TiZrPb₂O₆ in R3m, rhombohedral, Ag_{Pb}, 3a site, CN = 9 (O), d_avg = 2.77 Å by DD-RSH-CAM => dNN(Ag–O) at q = +1 1.97 Å, displacement of Ag from the lattice site in charge state +1 1.45 Å, dNN(Ag–O) at q = -1 2.61 Å, displacement of Ag from the lattice site in charge state -1 0.17 Å, dNN(Ag–O) at q = -2 2.59 Å, displacement of Ag from the lattice site in charge state -2 0.14 Å